Computed values

Compound; System; Theory; Remark; Result
adlayer of N atoms on Mo/Si-terminated t-MoSi2(110); slab cell with a surface area of 1.25 nm²; rev-vdW-DF2; "not checked against measurements; the surface itself rearranges; may be far too high, as forms that rebuild the surface were set aside"; "ΔE_f per adsorbate at 12.0 nm^-2 vs. N2(g), mean -0.47 eV; ΔE_f per adsorbate at 13.6 nm^-2 vs. N2(g), mean -0.38 eV; ΔE_f per adsorbate at 16.8 nm^-2 vs. N2(g), mean -0.11 eV"
adlayer of TiCp on Si-terminated C49-TiSi2(021) (axes a < c < b); slab cell with a surface area of 1.36 nm²; r2SCAN+rVV10//rev-vdW-DF2; "not checked against measurements; lies above a mixture of thinner and denser layers in rev-vdW-DF2; may be too high, as it was run without spin"; mean formation energy per adsorbate at 3.7 per nm², against Ti(s), CH4(g) and H2(g) 4.29 eV
N adatom overlayer on Ru(0001); slab cell with a surface area of 1.02 nm²; r2SCAN+rVV10//rev-vdW-DF2; -; "ΔE_f per adsorbate at 1.0 nm^-2 vs. N2(g), mean -1.37 eV; ΔE_f per adsorbate at 3.9 nm^-2 vs. N2(g), mean -1.20 eV; ΔE_f per adsorbate at 5.9 nm^-2 vs. N2(g), mean -0.96 eV; ΔE_f per adsorbate at 7.9 nm^-2 vs. N2(g), mean -0.74 eV; ΔE_f per adsorbate at 9.8 nm^-2 vs. N2(g), mean -0.49 eV; ΔE_f per adsorbate at 11.8 nm^-2 vs. N2(g), mean -0.29 eV"